compound, symmetry, method, result
CH3NH3SnI3, Pm, r2SCAN+rVV10, volume 20 Å³/atom
Au4Sn2GeBi, I4/mmm, r2SCAN, "electrons per atom (filled shells, Ge 4s) 1.8; band centre from the Fermi level (filled shells, Ge 4s) -8.15 eV; electrons per atom (filled shells, Ge 4p) 2.6; band centre from the Fermi level (filled shells, Ge 4p) -3.49 eV; electrons per atom (filled shells, Bi 6s) 1.9; band centre from the Fermi level (filled shells, Bi 6s) -11.07 eV"